Simulation summary

Fe<sub>5</sub>Ir<sub>3</sub> (No. 65) was studied in r2SCAN, where its DOS(E<sub>F</sub>) equals 0.30 per eV per atom.
Within r2SCAN, Ca<sub>2</sub>Ni<sub>6</sub>GeC (No. 166) is found to have a DOS(E<sub>F</sub>) of 0.41 per eV per atom.
Within r2SCAN+rVV10, KAg<sub>2</sub>Sb<sub>2</sub> (No. 12) is found to have a DOS(E<sub>F</sub>) of 0.29 per eV per atom.
Cu<sub>2</sub>PdGa (No. 123) was studied in r2SCAN, where its DOS(E<sub>F</sub>) equals 0.42 per eV per atom.
Ti<sub>8</sub>Ga<sub>4</sub>CN<sub>3</sub> (No. 164) was studied in r2SCAN, where its DOS(E<sub>F</sub>) equals 0.41 per eV per atom.
Within r2SCAN, Mg<sub>2</sub>MnTaN<sub>4</sub> (No. 10) is found to have a DOS(E<sub>F</sub>) of 0.16 per eV per atom.
Within r2SCAN, La2RuIn (Cmcm) is found to have a DOS(E<sub>F</sub>) of 0.96 per eV per atom.
Within r2SCAN, MgRu<sub>2</sub>Si (No. 63) is found to have a DOS(E<sub>F</sub>) of 0.38 per eV per atom.
Sr3La (P63/mmc) was studied in r2SCAN, where its DOS(E<sub>F</sub>) equals 1.41 per eV per atom.
Within r2SCAN, LaY<sub>6</sub>Sc<sub>2</sub> (No. 189) is found to have a DOS(E<sub>F</sub>) of 1.24 per eV per atom.
TiV<sub>2</sub>Sn (No. 131) was studied in r2SCAN, where its DOS(E<sub>F</sub>) equals 0.66 per eV per atom.
Sr5In2 (Ibam) was studied in r2SCAN, where its DOS(E<sub>F</sub>) equals 0.20 per eV per atom.